Ag2Pt2US6 (C2/m); HSE06; calculated minimum vertical gap between the valence and conduction bands: 0.75 eV; bandgap calculated with spin–orbit coupling (SOC): 0.42 eV; calculated SOC-corrected minimum direct gap: 0.69 eV
triclinic C$_{10}$H$_{13}$NO$_5$ (P-1, triclinic); HSE06; calculated minimum vertical gap between the valence and conduction bands: 5.54 eV; bandgap calculated with spin–orbit coupling (SOC): 5.45 eV
hexagonal Cs$_6$WP$_4$ (P6$_3$mc, hexagonal); HSE06; calculated minimum vertical gap between the valence and conduction bands: 1.24 eV; bandgap calculated with spin–orbit coupling (SOC): 1.08 eV; calculated SOC-corrected minimum direct gap: 1.23 eV
trigonal RaV$_2$F$_6$ (P-31m, trigonal); HSE06; calculated minimum vertical gap between the valence and conduction bands: 3.09 eV; bandgap calculated with spin–orbit coupling (SOC): 3.06 eV